Compound	Symmetry	Case	Method	Magnetic moment per atom [μ_B/atom]
TiVCl6	#162	uniaxial strain ∥ [0001]: -0.8%	vdW-DF-cx	0.24